optB88-vdW//rev-vdW-DF2 run on reaction Rh(hfac)(CO)2(g) + 7/2 O3(g) → Rh(s) + 5/2 CF2O(g) + 1/2 CO2(g) + 4 CO(g) + 7/2 O2(g) + HF(g), hfac: hexafluoroacetylacetonate (remark: this method missed its lab check, putting depositions too far uphill) finished: electronic reaction energy = -8.53 eV, reaction free energy with each gas at 1 bar (200 °C) = -14.07 eV, reaction free energy with each gas at 1 bar (300 °C) = -15.15 eV, reaction free energy with each gas at 1 bar (400 °C) = -16.22 eV
rev-vdW-DF2 run on PtSi(s) formation via PtCl2(CO)2(g) + 3 SiH2Cl2(g) → PtSi(s) + 2 SiCl4(g) + 2 CO(g) + 3 H2(g) (remark: this method missed its lab check, putting depositions too far uphill) finished: electronic reaction energy = -1.91 eV, reaction free energy with each gas at 1 bar (200 °C) = -3.52 eV, reaction free energy with each gas at 1 bar (300 °C) = -3.81 eV, reaction free energy with each gas at 1 bar (400 °C) = -4.10 eV
optB88-vdW//rev-vdW-DF2 run on reaction IrH(PF3)4(g) + 9/4 O2(g) → Ir(s) + 4 POF3(g) + 1/2 H2O(g) (remark: this method missed its lab check, putting depositions too far uphill) finished: electronic reaction energy = -10.26 eV, reaction free energy with each gas at 1 bar (200 °C) = -10.87 eV, reaction free energy with each gas at 1 bar (300 °C) = -11.01 eV, reaction free energy with each gas at 1 bar (400 °C) = -11.13 eV
RPBE//rev-vdW-DF2 run on reaction IrF6(g) + 7 AlI3(g) → IrAl(s) + 6 AlFI2(g) + 9/2 I2(g) (remark: this method missed its lab check, putting depositions too far uphill) finished: electronic reaction energy = -6.45 eV, reaction free energy with each gas at 1 bar (200 °C) = -8.25 eV, reaction free energy with each gas at 1 bar (300 °C) = -8.61 eV, reaction free energy with each gas at 1 bar (400 °C) = -8.97 eV
RPBE//rev-vdW-DF2 run on reaction Ni(iPr-amd)2(g) + 3/2 SiH3Cl(g) → NiSi(s) + 2 CH3CH(CH3)NC(CH3)NC(CH3)CH3(g) + 1/2 SiHCl3(g) + 3 H2(g), iPr-amd: N,N'-diisopropylacetamidinate (remark: this method missed its lab check, putting depositions too far uphill) finished: electronic reaction energy = -0.90 eV, reaction free energy with each gas at 1 bar (200 °C) = -3.37 eV, reaction free energy with each gas at 1 bar (300 °C) = -3.81 eV, reaction free energy with each gas at 1 bar (400 °C) = -4.25 eV
optB88-vdW//rev-vdW-DF2 run on reaction 2 MoOF4(g) + 3/2 CH3OH(g) → Mo(s) + MoO2F2(g) + 3/2 CO(g) + 6 HF(g) (remark: this method missed its lab check, putting depositions too far uphill) finished: electronic reaction energy = 4.74 eV, reaction free energy with each gas at 1 bar (200 °C) = 1.13 eV, reaction free energy with each gas at 1 bar (300 °C) = 0.45 eV, reaction free energy with each gas at 1 bar (400 °C) = -0.24 eV
rev-vdW-DF2 run on the reaction Sc(MeCp)3(g) + 3 [Al(CH3)2Cl]2(g) → Al3Sc(s) + 3 Al(CH3)Cl2(g) + 9/2 cyclo[C(CH2)CHCHCHCH](g) + 21/2 H2(g) (remark: this method missed its lab check, putting depositions too far uphill) finished: electronic reaction energy = 15.55 eV, reaction free energy with each gas at 1 bar (200 °C) = 5.23 eV, reaction free energy with each gas at 1 bar (300 °C) = 3.52 eV, reaction free energy with each gas at 1 bar (400 °C) = 1.80 eV
optB88-vdW//rev-vdW-DF2 run on reaction 5 TaF5(g) + 25/4 N2H4(g) → Ta5N6(s) + 13/4 N2(g) + 25 HF(g) (remark: this method missed its lab check, putting depositions too far uphill) finished: electronic reaction energy = 12.26 eV, reaction free energy with each gas at 1 bar (200 °C) = 0.71 eV, reaction free energy with each gas at 1 bar (300 °C) = -1.39 eV, reaction free energy with each gas at 1 bar (400 °C) = -3.53 eV
RPBE//rev-vdW-DF2 run on reaction 29/4 Ni2Si(s) + NiCp(NO)(g) → 1/2 Ni31Si12(s) + 1/4 Si3N4(s) + 1/2 SiO2(s) + 15/4 C(s) + 5/4 CH4(g) (remark: this method missed its lab check, putting depositions too far uphill) finished: electronic reaction energy = -5.77 eV, reaction free energy with each gas at 1 bar (200 °C) = -5.54 eV, reaction free energy with each gas at 1 bar (300 °C) = -5.49 eV, reaction free energy with each gas at 1 bar (400 °C) = -5.44 eV
RPBE//rev-vdW-DF2 run on reaction 4 Mo(s) + N2H4(g) → 2 Mo2N(s) + 2 H2(g) (remark: not checked against measurements) finished: electronic reaction energy = -1.28 eV, reaction free energy with each gas at 1 bar (200 °C) = -2.22 eV, reaction free energy with each gas at 1 bar (300 °C) = -2.32 eV, reaction free energy with each gas at 1 bar (400 °C) = -2.42 eV
optB88-vdW//rev-vdW-DF2 run on the reaction Co(CH2CHCH2)(CO)3(g) + 1/2 H2(g) → Co(s) + 3/2 C2H4(g) + 3 CO(g) (remark: this method missed its lab check, putting depositions too far uphill) finished: electronic reaction energy = 2.63 eV, reaction free energy with each gas at 1 bar (200 °C) = 0.36 eV, reaction free energy with each gas at 1 bar (300 °C) = -0.09 eV, reaction free energy with each gas at 1 bar (400 °C) = -0.52 eV
RPBE//rev-vdW-DF2 run on the reaction B2H6(g) → 2 B(s) + 3 H2(g) (remark: not checked against measurements) finished: electronic reaction energy = 0.27 eV, reaction free energy with each gas at 1 bar (200 °C) = -1.01 eV, reaction free energy with each gas at 1 bar (300 °C) = -1.21 eV, reaction free energy with each gas at 1 bar (400 °C) = -1.42 eV
optB88-vdW//rev-vdW-DF2 run on reaction 12 TiAl(s) + Al(CH3)2Cl(g) → 13/2 TiAl2(s) + 1/2 TiCl2(s) + 3 TiH2(s) + 2 TiC(s) (remark: this method missed its lab check, putting depositions too far uphill) finished: electronic reaction energy = -6.91 eV, reaction free energy with each gas at 1 bar (200 °C) = -5.54 eV, reaction free energy with each gas at 1 bar (300 °C) = -5.19 eV, reaction free energy with each gas at 1 bar (400 °C) = -4.84 eV
rev-vdW-DF2 run on the reaction 2 RuCp2(g) + 6 SiH3Cl(g) → Ru2Si3(s) + 3 SiCl2(g) + 10 C2H2(g) + 9 H2(g) (remark: this method missed its lab check, putting depositions too far uphill) finished: electronic reaction energy = 21.44 eV, reaction free energy with each gas at 1 bar (200 °C) = 10.16 eV, reaction free energy with each gas at 1 bar (300 °C) = 8.07 eV, reaction free energy with each gas at 1 bar (400 °C) = 5.97 eV
r2SCAN+rVV10//rev-vdW-DF2 run on reaction Co(iPr-dad)2(g) + 3/2 Al(CH3)2Cl(g) → CoAl(s) + 1/2 AlCl3(g) + 23/6 CH3CHCH2(g) + 4 HCN(g) + 7/2 CH4(g), iPr-dad: 1,4-diisopropyl-1,4-diazabutadiene (remark: this method missed its lab check, putting depositions too far uphill) finished: electronic reaction energy = 5.66 eV, reaction free energy with each gas at 1 bar (200 °C) = -1.95 eV, reaction free energy with each gas at 1 bar (300 °C) = -3.38 eV, reaction free energy with each gas at 1 bar (400 °C) = -4.79 eV
r2SCAN+rVV10//rev-vdW-DF2 run on reaction Ru(tmm)(CO)3(g) + 11/2 O2(g) → Ru(s) + 4 CO2(g) + 3 CO(g) + 3 H2O(g), tmm: trimethylenemethane (remark: this method missed its lab check, putting depositions too far uphill) finished: electronic reaction energy = -20.36 eV, reaction free energy with each gas at 1 bar (200 °C) = -22.64 eV, reaction free energy with each gas at 1 bar (300 °C) = -23.12 eV, reaction free energy with each gas at 1 bar (400 °C) = -23.59 eV
RPBE//rev-vdW-DF2 run on reaction 7 AlH3(N(CH3)3)(g) + Ti(CH3)Cl3(g) → Al3Ti(s) + AlH2(CH3)(g) + 3 AlH2Cl(g) + 7 N(CH3)3(g) + 13/2 H2(g) (remark: this method missed its lab check, putting depositions too far uphill) finished: electronic reaction energy = 0.75 eV, reaction free energy with each gas at 1 bar (200 °C) = -5.73 eV, reaction free energy with each gas at 1 bar (300 °C) = -6.96 eV, reaction free energy with each gas at 1 bar (400 °C) = -8.19 eV
RPBE//rev-vdW-DF2 run on the reaction AlI3(g) + 1/4 [CuCl]4(g) → Cu(s) + AlClI2(g) + 1/2 I2(g) (remark: this method missed its lab check, putting depositions too far uphill) finished: electronic reaction energy = 0.05 eV, reaction free energy with each gas at 1 bar (200 °C) = -0.07 eV, reaction free energy with each gas at 1 bar (300 °C) = -0.10 eV, reaction free energy with each gas at 1 bar (400 °C) = -0.12 eV
rev-vdW-DF2 run on the reaction 1/2 NiSi(s) + SiH2I2(g) → 1/2 NiSi2(s) + 1/2 SiI4(g) + H2(g) (remark: not checked against measurements) finished: electronic reaction energy = -0.11 eV, reaction free energy with each gas at 1 bar (200 °C) = -0.29 eV, reaction free energy with each gas at 1 bar (300 °C) = -0.32 eV, reaction free energy with each gas at 1 bar (400 °C) = -0.36 eV
r2SCAN+rVV10//rev-vdW-DF2 run on reaction 5/2 [Al(N(CH3)2)3]2(g) + TiF4(g) → TiAl(s) + 4 AlF(g) + 15/2 HN(CH3)2(g) + 15/2 CH3NCH2(g) (remark: this method missed its lab check, putting depositions too far uphill) finished: electronic reaction energy = 25.54 eV, reaction free energy with each gas at 1 bar (200 °C) = 11.99 eV, reaction free energy with each gas at 1 bar (300 °C) = 9.39 eV, reaction free energy with each gas at 1 bar (400 °C) = 6.81 eV
optB88-vdW//rev-vdW-DF2 run on reaction 4/3 Al(N(CH3)2)3(g) + 1/2 [RhCl(PF3)2]2(g) → RhAl(s) + 1/3 AlCl3(g) + 2 PF3(g) + 4 CH3NCH2(g) + 2 H2(g) (remark: this method missed its lab check, putting depositions too far uphill) finished: electronic reaction energy = 3.91 eV, reaction free energy with each gas at 1 bar (200 °C) = -1.69 eV, reaction free energy with each gas at 1 bar (300 °C) = -2.68 eV, reaction free energy with each gas at 1 bar (400 °C) = -3.66 eV
rev-vdW-DF2 run on reaction CoCp2(g) → Co(s) + 15/2 C(s) + 5/2 CH4(g) (remark: this method missed its lab check, putting depositions too far uphill) finished: electronic reaction energy = -5.00 eV, reaction free energy with each gas at 1 bar (200 °C) = -5.66 eV, reaction free energy with each gas at 1 bar (300 °C) = -5.79 eV, reaction free energy with each gas at 1 bar (400 °C) = -5.90 eV
optB88-vdW//rev-vdW-DF2 run on deposition of NbSi2(s) from NbBr5(g) and 13/4 SiH3N(CH3)2(g), releasing 5/4 SiBr4(g), 13/4 CH3NCH2(g) and 13/2 H2(g) (remark: this method missed its lab check, putting depositions too far uphill) finished: electronic reaction energy = 3.31 eV, reaction free energy with each gas at 1 bar (200 °C) = -1.23 eV, reaction free energy with each gas at 1 bar (300 °C) = -2.01 eV, reaction free energy with each gas at 1 bar (400 °C) = -2.81 eV
rev-vdW-DF2 run on the reaction IrCl(CO)3(g) → Ir(s) + 3/2 C(s) + 3/2 CO2(g) + 1/2 Cl2(g) (remark: this method missed its lab check, putting depositions too far uphill) finished: electronic reaction energy = -1.01 eV, reaction free energy with each gas at 1 bar (200 °C) = -1.26 eV, reaction free energy with each gas at 1 bar (300 °C) = -1.31 eV, reaction free energy with each gas at 1 bar (400 °C) = -1.36 eV
r2SCAN+rVV10//rev-vdW-DF2 run on the reaction 1/2 [Al(N(CH3)2)3]2(g) + RuO4(g) + 11/2 H2(g) → RuAl(s) + 3 HN(CH3)2(g) + 4 H2O(g) (remark: this method missed its lab check, putting depositions too far uphill) finished: electronic reaction energy = -6.91 eV, reaction free energy with each gas at 1 bar (200 °C) = -6.82 eV, reaction free energy with each gas at 1 bar (300 °C) = -6.99 eV, reaction free energy with each gas at 1 bar (400 °C) = -7.15 eV
optB88-vdW//rev-vdW-DF2 run on reaction Mo(PF3)6(g) + Si2Cl6(g) + 3 H2(g) → MoSi2(s) + 6 PF3(g) + 6 HCl(g) (remark: this method missed its lab check, putting depositions too far uphill) finished: electronic reaction energy = 6.69 eV, reaction free energy with each gas at 1 bar (200 °C) = 0.89 eV, reaction free energy with each gas at 1 bar (300 °C) = -0.23 eV, reaction free energy with each gas at 1 bar (400 °C) = -1.32 eV
RPBE//rev-vdW-DF2 run on reaction 2 Mo3Si(s) + SiH2I2(g) → Mo5Si3(s) + MoI2(s) + H2(g) (remark: not checked against measurements) finished: electronic reaction energy = -0.46 eV, reaction free energy with each gas at 1 bar (200 °C) = -0.13 eV, reaction free energy with each gas at 1 bar (300 °C) = -0.06 eV, reaction free energy with each gas at 1 bar (400 °C) = 0.00 eV
RPBE//rev-vdW-DF2 run on reaction 1/2 [CoCl2]2(g) + 5/3 SiH3CH3(g) → CoSi(s) + 2/3 SiCl3CH3(g) + 5/2 H2(g) + CH3(g) (remark: this method missed its lab check, putting depositions too far uphill) finished: electronic reaction energy = -0.98 eV, reaction free energy with each gas at 1 bar (200 °C) = -2.00 eV, reaction free energy with each gas at 1 bar (300 °C) = -2.18 eV, reaction free energy with each gas at 1 bar (400 °C) = -2.36 eV
r2SCAN+rVV10//rev-vdW-DF2 run on the reaction Ti(N(CH3)2)2Cl2(g) + 3 SiH2I2(g) → TiSi2(s) + 2 CH3NCH2(g) + SiCl2(g) + 4 H2(g) + 6 I(g) (remark: this method missed its lab check, putting depositions too far uphill) finished: electronic reaction energy = 15.49 eV, reaction free energy with each gas at 1 bar (200 °C) = 10.24 eV, reaction free energy with each gas at 1 bar (300 °C) = 9.24 eV, reaction free energy with each gas at 1 bar (400 °C) = 8.24 eV
r2SCAN+rVV10//rev-vdW-DF2 run on reaction Ni(acac)2(g) + 2/3 Si3H8(g) → NiSi2(s) + 2 CH3C(O)CHCCH2(g) + 5/3 H2(g) + 2 H2O(g), acac: acetylacetonate (remark: this method missed its lab check, putting depositions too far uphill) finished: electronic reaction energy = 2.26 eV, reaction free energy with each gas at 1 bar (200 °C) = -0.80 eV, reaction free energy with each gas at 1 bar (300 °C) = -1.39 eV, reaction free energy with each gas at 1 bar (400 °C) = -1.99 eV
optB88-vdW//rev-vdW-DF2 run on reaction 4 RuAl(s) + RuH2(PF3)4(g) → 4 AlF3(s) + Ru2P(s) + 3 RuP(s) + H2(g) (remark: this method missed its lab check, putting depositions too far uphill) finished: electronic reaction energy = -19.85 eV, reaction free energy with each gas at 1 bar (200 °C) = -18.88 eV, reaction free energy with each gas at 1 bar (300 °C) = -18.68 eV, reaction free energy with each gas at 1 bar (400 °C) = -18.47 eV
RPBE//rev-vdW-DF2 run on reaction 3 [Al(N(CH3)2)3]2(g) + 4 Ti(CH3)Cl3(g) → TiAl2(s) + 4 Al(N(CH3)2)2(CH3)(g) + 3 TiCl4(g) + 10 CH3NCH2(g) + 5 H2(g) (remark: this method missed its lab check, putting depositions too far uphill) finished: electronic reaction energy = 12.70 eV, reaction free energy with each gas at 1 bar (200 °C) = -0.83 eV, reaction free energy with each gas at 1 bar (300 °C) = -3.24 eV, reaction free energy with each gas at 1 bar (400 °C) = -5.67 eV